Within PBEsol+U+V, SrFe(SO4)2 (C2/m) is found to have a d-projected weight at the valence-band maximum (VBM) within PBEsol+U+V of 9 %, an average linear-response Hubbard U of 8.06 eV and a metal–ligand Hubbard ⟨V⟩ (LR) of 1.29 eV.

Within PBEsol+U+V, triclinic BaFeO8S2 (P-1, #2) is found to have a d-projected weight at the valence-band maximum (VBM) within PBEsol+U+V of 13 %, an average linear-response Hubbard U of 8.04 eV and a metal–ligand Hubbard ⟨V⟩ (LR) of 1.35 eV.

Within PBEsol+U+V, triclinic CoF6Hf (P-1, #2) is found to have a d-projected weight at the valence-band maximum (VBM) within PBEsol+U+V of 49 %, an average linear-response Hubbard U of 7.71 eV and a metal–ligand Hubbard ⟨V⟩ (LR) of 1.17 eV.

Within PBEsol+U+V, CoSO4 (Cmcm) is found to have a d-projected weight at the valence-band maximum (VBM) within PBEsol+U+V of 3 %, an average linear-response Hubbard U of 8.24 eV and a metal–ligand Hubbard ⟨V⟩ (LR) of 1.14 eV.

tetragonal B2CoO4 (I-4, #82) was studied in PBEsol+U+V, where its d-projected weight at the valence-band maximum (VBM) within PBEsol+U+V equals 11 %, its average linear-response Hubbard U equals 7.19 eV and its metal–ligand Hubbard ⟨V⟩ (LR) equals 0.81 eV.

Within PBEsol+U+V, rhombohedral B2HfMnO6 (R-3, #148) is found to have a d-projected weight at the valence-band maximum (VBM) within PBEsol+U+V of 21 %, an average linear-response Hubbard U of 6.55 eV and a metal–ligand Hubbard ⟨V⟩ (LR) of 0.78 eV.

Within PBEsol+U+V, triclinic F6FeZr (P-1, #2) is found to have a d-projected weight at the valence-band maximum (VBM) within PBEsol+U+V of 84 %, an average linear-response Hubbard U of 7.24 eV and a metal–ligand Hubbard ⟨V⟩ (LR) of 1.27 eV.

trigonal AlCoF6Li (P312, #149) was studied in PBEsol+U+V, where its d-projected weight at the valence-band maximum (VBM) within PBEsol+U+V equals 39 %, its average linear-response Hubbard U equals 7.22 eV and its metal–ligand Hubbard ⟨V⟩ (LR) equals 1.13 eV.

Within PBEsol+U+V, FeB2O4 (I-4) is found to have a d-projected weight at the valence-band maximum (VBM) within PBEsol+U+V of 33 %, an average linear-response Hubbard U of 6.70 eV and a metal–ligand Hubbard ⟨V⟩ (LR) of 0.72 eV.

Within PBEsol+U+V, CaMn(CO3)2 (R-3) is found to have a d-projected weight at the valence-band maximum (VBM) within PBEsol+U+V of 14 %, an average linear-response Hubbard U of 6.90 eV and a metal–ligand Hubbard ⟨V⟩ (LR) of 1.03 eV.

Within PBEsol+U+V, monoclinic MnSO4·H2O (C2, #5) is found to have a d-projected weight at the valence-band maximum (VBM) within PBEsol+U+V of 8 %, an average linear-response Hubbard U of 7.25 eV and a metal–ligand Hubbard ⟨V⟩ (LR) of 1.38 eV.